First-principles data

A Ga atom (bonded to 5 O; 3.93 Å from the defect) at an O vacancy (charge +2; the missing O was bonded to 1 Ga and 3 Zn; nearest metals Zn at 2.1 Å, Zn at 2.6 Å, Zn at 2.7 Å, Ga at 2.9 Å and In at 3.5 Å) in amorphous InGaZnO4 was studied in HSE06 on r2SCAN geometries (remark: such values missed their lab check; a learned potential made the glass), where its ⁷¹Ga QCC (C_Q) equals -14.3 MHz.